| Formula | Symmetry | System | Functional | Directional harmonic mean hole mass ⟨1/m$_{h}$*⟩⁻¹ [m_0] |
|---|---|---|---|---|
| BiCs$_{2}$SbTe$_{4}$ | Pm | 2:2 superlattice | HSE06 | 1.212 |